formula, space group, theory, remark, energy of mixing from Li2SrBr4 and Na2SrBr4 in the C2/m structure [meV/atom]
NaLiSrBr4, Cm, r2SCAN+D3(BJ)-ATM, doubtful: the cell and its end members may not have kept one structure, 9.481